Computed values

* GaAlBAs3 (space group P3m1), at 5 GPa: PBEsol lowest optical phonon at the zone centre (negative if imaginary) 52.90 cm⁻¹, mean lattice thermal conductivity at 300 K 27.89 W/(m K), lattice thermal conductivity across the c axis at 300 K 31.79 W/(m K), lattice thermal conductivity along the c axis at 300 K 20.10 W/(m K), mean lattice thermal conductivity at 300 K with a single isotope of each element 28.34 W/(m K)
* PbMnBr$_{2}$I$_{2}$ (space group C2/m), constrained to the PbCdBr$_{2}$I$_{2}$ lattice: r2SCAN+D3(BJ) lowest optical phonon at the zone centre (negative if imaginary) 40.31 cm⁻¹
* ordered Hf0.5Ti0.5CoW (space group Imm2): r2SCAN lowest optical phonon at the zone centre (negative if imaginary) 62.13 cm⁻¹
* Hf$_{3}$ZrO$_{8}$ (space group P$\bar{4}$m2), (100)-plane biaxial strain: -1.5%: PBEsol lowest optical phonon at the zone centre (negative if imaginary) 32.47 cm⁻¹
* CdMgSSe (space group R3m), (0001)-plane biaxial strain: +0.75%: PBEsol lowest optical phonon at the zone centre (negative if imaginary) 31.35 cm⁻¹
* 9R-BaSiO$_{3}$: r2SCAN+D4 lowest optical phonon at the zone centre (negative if imaginary) 112.8 cm⁻¹, mean electronic relative permittivity 3.668, long-wavelength refractive index (mean over directions) 1.915, birefringence (extraordinary less ordinary index) -0.020 [experimental value: BaSiO3 (amorphous): refractive index = 1.646 (at 589 nm)]
* LiCu$_{3}$TiTe$_{4}$ (space group P$\bar{4}$3m), (111)-plane biaxial strain: +1.5%: r2SCAN lowest optical phonon at the zone centre (negative if imaginary) 60.20 cm⁻¹, mean electronic relative permittivity 8.322, long-wavelength refractive index (mean over directions) 2.885
* CaZr$_{2}$Ir$_{2}$ (space group I4/mmm): HSE06 lowest optical phonon at the zone centre (negative if imaginary) 102.3 cm⁻¹
* Pt5AlGa (space group P4/mmm): PBEsol lowest optical phonon at the zone centre (negative if imaginary) 63.83 cm⁻¹
* In$_{3}$GaSe$_{4}$ (space group R3m), (0001)-plane biaxial strain: -1.5%: r2SCAN+D3(BJ) lowest optical phonon at the zone centre (negative if imaginary) 16.77 cm⁻¹
* NbF$_{4}$ (space group I4/mmm), uniaxial strain ∥ [100]: -2%: r2SCAN+rVV10 lowest optical phonon at the zone centre (negative if imaginary) 78.73 cm⁻¹
* 3R-AgInO$_{2}$, uniaxial strain ∥ [1$\bar{1}$00]: +2.4%: LDA lowest optical phonon at the zone centre (negative if imaginary) 80.30 cm⁻¹
* Cu2SnTe3 (space group Imm2), +3% biaxial strain in the (010) plane: r2SCAN lowest optical phonon at the zone centre (negative if imaginary) 48.95 cm⁻¹
* Y$_{2}$SnS (space group R$\bar{3}$m): PET-OMAD-S (machine-learned potential) lowest optical phonon at the zone centre (negative if imaginary) 111.5 cm⁻¹
* LiNbO3-type MgSiO$_{3}$: rigid-ion Morse (force field) lowest optical phonon at the zone centre (negative if imaginary) 200.6 cm⁻¹
* Sn$_{6}$Si$_{3}$Ge (space group R3m): PET-OMAD-S (machine-learned potential) lowest optical phonon at the zone centre (negative if imaginary) 25.41 cm⁻¹